compound & symmetry & system & functional & remark & result \\
\hline
rhombohedral FrKCl2 (francium potassium chloride) & R-3m & (11-20) slab, film 11.7 angstroms in thickness & HSE06 & - & calculated direct gap Eg,dir 5.129 eV \\
rhombohedral ordered GeS0.5Se0.25Te0.25(11-20) slab & R3m & film 5.9 angstroms in thickness & PBEsol & - & calculated direct gap Eg,dir 0.773 eV \\
Mg2C3 & C2/m & (010) surface, 7.0 Å film & HSE06 & - & calculated direct gap Eg,dir 2.485 eV \\
monoclinic LaSbO4(001) slab & C2/c & film 4.1 angstroms in thickness & optB88-vdW & - & calculated direct gap Eg,dir 2.234 eV \\
Cs2PtF4Cl2 & I4/mmm & (100) surface, 3.5 Å film & HSE06 & - & calculated direct gap Eg,dir 3.954 eV \\
triclinic PdSe6I2 & P-1 & 2D slab, 4L & rVV10 & - & calculated direct gap Eg,dir 0.527 eV \\
trigonal GaRbSbH(11-20) slab & P3m1 & film 6.5 angstroms in thickness & HISS & - & calculated direct gap Eg,dir 1.776 eV \\
tetragonal ordered In0.8Al0.2Sb & I-4m2 & - & HISS & - & calculated direct gap Eg,dir 0.969 eV \\
orthorhombic Au2RbAsS4(100) slab & I222 & film 9.3 angstroms in thickness & TPSS & - & calculated direct gap Eg,dir 1.440 eV \\
triclinic KGeTe3(001) slab & P-1 & film 6.5 angstroms in thickness & HSEsol+SOC & - & calculated direct gap Eg,dir 0.659 eV \\
hexagonal KCuTe (potassium copper telluride) & P6_3/mmc & (11-20) slab, film 4.4 angstroms in thickness & HSE12s & - & calculated direct gap Eg,dir 2.791 eV \\
orthorhombic SrCa2Te3 (strontium calcium telluride) & Immm & (001) slab, film 6.8 angstroms in thickness & LDA & - & calculated direct gap Eg,dir 0.689 eV \\
orthorhombic Ba3MgGe2 (barium magnesium germanide) & Ibam & (010) slab, film 15.3 angstroms in thickness & HSE06 & - & calculated direct gap Eg,dir 0.517 eV \\
tetragonal ordered Sn0.5Ge0.25Si0.25 & I-42d & - & HISS & - & calculated direct gap Eg,dir 0.949 eV \\
monoclinic CaTlBr3 (calcium thallium bromide) & P2_1/m & - & HSE06 & - & calculated direct gap Eg,dir 4.685 eV; hole conductivity effective mass (directional harmonic mean) 0.967 m_0 \\
InGa2Sb3 & Cmc21 & (110) surface, 4.3 Å film & vdW-DF-cx & - & calculated direct gap Eg,dir 1.598 eV \\
CdZn3Se2Te2 & Cm & (010) surface, 6.3 Å film & r2SCAN+D3(BJ) & - & calculated direct gap Eg,dir 2.404 eV \\
orthorhombic BaScAuTe3 (barium scandium gold telluride) & Cmcm & (110) slab, film 12.5 angstroms in thickness & HSEsol & doubtful: the cells may differ in a second way, such as a distortion that only some of them made, so their differences needn't come from the stated change & calculated direct gap Eg,dir 1.599 eV \\
tetragonal Na2RbSbO4 & I-42m & - & HSE06 & - & calculated direct gap Eg,dir 4.547 eV \\
Mg2Si3O8 & C2/m & (110) surface, 9.4 Å film & HSE06 & - & calculated direct gap Eg,dir 6.197 eV \\
monoclinic Na5H4F(100) slab & C2/m & film 9.7 angstroms in thickness & r2SCAN+D3(BJ)-ATM & - & calculated direct gap Eg,dir 3.112 eV \\
trigonal BaZrPd2Sb2 (barium zirconium palladium antimonide) & P-3m1 & (11-20) slab, film 4.6 angstroms in thickness & HSE06 & - & calculated direct gap Eg,dir 0.997 eV \\
KAgF6 & R-3m & (11-20) surface, 3.8 Å film & HSEsol & - & calculated direct gap Eg,dir 3.777 eV \\
trigonal HgCd2SSe2(11-20) slab & P3m1 & film 8.5 angstroms in thickness & HISS & - & calculated direct gap Eg,dir 2.272 eV \\